Simulation summary

Crystal	Symmetry	Theory	Result
Ca3CdO4	Cmmm	HSE06+D3	theoretical minimum direct band gap 4.75 eV; theoretical Eg^SOC 4.41 eV; crystal density 4.71 g cm⁻³; energy relative to the most stable decomposition products 1 meV/atom
CuBeGaSe3	Cm	HSE06	theoretical minimum direct band gap 1.79 eV; theoretical Eg^SOC 1.77 eV